DFT results

r2SCAN gives a (11-20) slab of 2H-gallium(III) arsenide (10.2 Å film) a surface energy σ of 0.63 J m-2. As measured, GaAs (F-43m) has a surface energy of 0.87 J/m² ((110) face, fracture energy, fracture experiments).

PBE gives a (100) slab of Mn2GaSi (Pmn21) (3.8 Å film) a surface energy σ of 1.24 J m-2.

PBE gives a (11-20) slab of magnesium germanium nitride (MgGeN2) (P3m1) (4.9 Å film) a surface energy σ of 1.25 J m-2.

PET-OMat-S (machine-learned potential) predicts that a (110) slab of CsCl-type ScAg (7.3 Å film) has a surface energy σ of 1.03 J m-2.

SevenNet-l3i5 (machine-learned potential) gives a (101) slab of bismuth oxytelluride (Bi2O2Te) (I4/mmm) (3.8 Å film) a surface energy σ of 0.31 J m-2.

PBEsol predicts that a (110) slab of rock salt lanthanum monoselenide (Fm-3m) (12.7 Å film) (remark: doubtful: it includes the strain energy of another functional's geometry) has a surface energy σ of 0.99 J m-2.

LDA predicts that a (10-10) slab of NiPt (R-3m) (3.8 Å film) has a surface energy σ of 2.44 J m-2.

MACE-MPA-0 (machine-learned potential) predicts that a (100) slab of ordered Hf0.5Ti0.5O2 (C2/m) (5.1 Å film) has a surface energy σ of 0.89 J m-2.

PET-MAD-S 1.6 (machine-learned potential) gives the (010) surface of TaTi2C3 (Immm) (8.8 Å film) a surface energy σ of 1.90 J m-2.

PBEsol gives a (010) slab of monoclinic hafnia (7.8 Å film) a surface energy σ of 2.71 J m-2.

PET-OMat-S (machine-learned potential) predicts that a (10-11) slab of mitrofanovite Pt3Te4 (R-3m) (3.5 Å film) has a surface energy σ of 0.44 J m-2.

MACE-MPA-0 (machine-learned potential) gives a (010) slab of ZrPtSi (Pnma) (5.9 Å film) a surface energy σ of 2.09 J m-2.

r2SCAN predicts that the (100) surface of Ti2SiGe (C2/m) (8.7 Å film) (remark: doubtful: it includes the strain energy of another functional's geometry) has a surface energy σ of 1.04 J m-2.

PBEsol gives a (10-10) slab of L11 NiCu (6.4 Å film) a surface energy σ of 2.38 J m-2.

SevenNet-0 (machine-learned potential) gives a (10-10) slab of Ru3Co2NiAl6 (P-3m1) (10.7 Å film) a surface energy σ of 2.45 J m-2.

PW91 gives a (010) slab of YScInN3 (Imm2) (7.1 Å film) (remark: doubtful: it includes the strain energy of another functional's geometry) a surface energy σ of 0.98 J m-2.

PBEsol predicts that a (11-20) slab of ScInAlN3 (P3m1) (6.2 Å film) has a surface energy σ of 2.10 J m-2.

PBE+D3 predicts that the (010) surface of chalcostibite CuSbS2 (Pnma) (7.7 Å film) (remark: doubtful: it includes the strain energy of another functional's geometry) has a surface energy σ of 0.46 J m-2.

PBE gives a (10-10) slab of Ti2NbAl3 (P-3m1) (15.6 Å film) (remark: doubtful: it includes the strain energy of another functional's geometry) a surface energy σ of 1.86 J m-2.

EAM (force field) gives a (100) slab of PtPd (C2/m) (4.6 Å film) a surface energy σ of 1.92 J m-2.

MACE-MPA-0 (machine-learned potential) predicts that a (11-20) slab of sodium bismuth sulfide (NaBiS2) (R-3m) (8.0 Å film) has a surface energy σ of 0.36 J m-2.

PBE predicts that a (11-20) slab of HfNbC2 (P-6m2) (9.6 Å film) has a surface energy σ of 3.33 J m-2.

PBE gives a (110) slab of Co2PtAl (Pmmm) (6.4 Å film) (remark: doubtful: it includes the strain energy of another functional's geometry) a surface energy σ of 1.66 J m-2.

PBEsol predicts that a (11-20) slab of TaSi2C3 (P3m1) (9.5 Å film) has a surface energy σ of 2.23 J m-2.